Simulation summary

## interstitial H near the interface of monoclinic HfO2(001) on amorphous SiO2, 2.3 Å into the monoclinic HfO2 from interface 2, bonded to 1 O at charge +1, bonded to 2 Hf at charge -1
TASK results
remark: one site in one model; a metastable level in HSE06; its depth differs with its charge; the same calculation in HSE06 missed its lab check
E(0/-1) − Ev, m-HfO2: 1.55 eV